DFT results

With ωB97M-V/SMD//B3LYP-D4 with no outer waters, we obtain for [TeF<sub>3</sub>(OH)](aq) (seesaw, singlet) a smallest Wiberg bond order among the Te–F bonds of 0.48, a max Wiberg BO for Te–F bonds of 0.60 and a Wiberg index W_Te–OH of 0.83.